Ru<sub>2</sub>Al<sub>3</sub> (I4/mmm), C<sub>i</sub>, in equilibrium with CH<sub>4</sub> and H<sub>2</sub> at 1 bar each, compound phases excluded
functional: RPBE on rescaled r²SCAN geometries
remark: not checked against measurements
log10 of the equilibrium concentration of dissolved C in atoms per host atom at 100 °C: -31.9
log10 of the equilibrium concentration of dissolved C in atoms per host atom at 400 °C: -15.6
log10 of the equilibrium concentration of dissolved C in atoms per host atom at 800 °C: -7.8

hafnium (P6<sub>3</sub>/mmc), one carbon atom captured by a single vacancy, vacancies in thermal equilibrium, CH<sub>4</sub> and H<sub>2</sub> partial pressures of 1 bar each, neglecting compound formation
functional: RPBE on rescaled r²SCAN geometries
remark: not checked against measurements; a site further from the vacancy may bind it more; beyond the dilute limit, so only a formal value
log10 of the equilibrium concentration of dissolved C in atoms per host atom at 800 °C: -0.8